Calculated properties

InGaZnO4 (amorphous, quench rate = 3 K/ps), In atom (bonded to 5 O; 3.74 Å from the defect) at an O vacancy (charge +2; the missing O was bonded to 1 In, 1 Ga and 2 Zn; nearest metals Ga at 1.9 Å, In at 2.1 Å, Zn at 2.5 Å, Zn at 2.5 Å and In at 3.7 Å)
functional: HSE06 on r²SCAN geometries
remark: such values missed their lab check, which had only other elements; a learned potential made the glass
nuclear quadrupole interaction constant C_Q(¹¹⁵In): -125 MHz